{"formula": "K2Si4O9", "sg": "P-3", "xc": "the learned potential PET-MAD", "relative energy ΔE of the lowest-energy competitor found (crystal = 0, energies and relaxed geometries from the same ML force field) [meV per atom]": 32}
{"formula": "Li3(SO4)Br", "sg": "P4/nmm", "xc": "the learned potential PET-MAD", "relative energy ΔE of the lowest-energy competitor found (crystal = 0, energies and relaxed geometries from the same ML force field) [meV per atom]": -49}